{"formula": "α-Ti", "sg": "P63/mmc", "xc": "revPBE", "density of electronic states g(E) within roughly 0.2 eV on either side of the Fermi level [states/eV per atom]": 1.038, "average band velocity magnitude at EF [10⁵ m/s]": 2.806}
{"formula": "Te", "sg": "Pm-3m", "case": "+3.38% shear strain between [100] and [001]", "xc": "PW91+SOC", "density of electronic states g(E) within roughly 0.2 eV on either side of the Fermi level [states/eV per atom]": 0.599, "average band velocity magnitude at EF [10⁵ m/s]": 13.87, "E_strained − E_unstrained [meV per atom]": 0.089, "τ [GPa]": 0.104}
{"formula": "orthorhombic InAu2Sb3", "sg": "Imm2", "case": "on the lattice of InGa2Sb3", "xc": "PBE", "density of electronic states g(E) within roughly 0.2 eV on either side of the Fermi level [states/eV per atom]": 0.638}
{"formula": "tetragonal TaVSe5", "sg": "I4mm", "case": "at 1 GPa", "xc": "PBE", "density of electronic states g(E) within roughly 0.2 eV on either side of the Fermi level [states/eV per atom]": 0.669}
{"formula": "V2GaN MAX phase", "xc": "AM05", "density of electronic states g(E) within roughly 0.2 eV on either side of the Fermi level [states/eV per atom]": 0.775}
{"formula": "hexagonal ordered Ta0.5Nb0.5N", "sg": "P-6m2", "case": "+3.6% shear strain between [1-100] and [0001]", "xc": "vdW-DF-cx", "density of electronic states g(E) within roughly 0.2 eV on either side of the Fermi level [states/eV per atom]": 0.197, "average band velocity magnitude at EF [10⁵ m/s]": 4.380, "E_strained − E_unstrained [meV per atom]": 9.274, "τ [GPa]": 7.840}
{"formula": "tetragonal TaNiSi2", "sg": "P4/mmm", "xc": "PBEsol", "density of electronic states g(E) within roughly 0.2 eV on either side of the Fermi level [states/eV per atom]": 0.622}
{"formula": "hexagonal Co2PBr", "sg": "P-6m2", "case": "-1% biaxial strain in the (0001) plane", "xc": "PBE", "remark": "doubtful", "density of electronic states g(E) within roughly 0.2 eV on either side of the Fermi level [states/eV per atom]": 0.463}
{"formula": "TaWAs4", "sg": "Cmmm", "xc": "RPBE", "density of electronic states g(E) within roughly 0.2 eV on either side of the Fermi level [states/eV per atom]": 0.455}
{"formula": "TiNbO4", "sg": "Cmmm", "xc": "r2SCAN", "density of electronic states g(E) within roughly 0.2 eV on either side of the Fermi level [states/eV per atom]": 0.552}
{"formula": "rhombohedral ScBi2TiO6", "sg": "R3", "case": "-4.5% biaxial strain in the (0001) plane, other dimensions held", "xc": "r²SCAN+rVV10", "density of electronic states g(E) within roughly 0.2 eV on either side of the Fermi level [states/eV per atom]": 0.442}
{"formula": "rhombohedral Sb", "sg": "R-3m", "case": "-1% biaxial strain in the (0001) plane", "xc": "RPBE", "remark": "doubtful: the k-mesh, or the interpolation on it, may be too coarse", "density of electronic states g(E) within roughly 0.2 eV on either side of the Fermi level [states/eV per atom]": 0.090}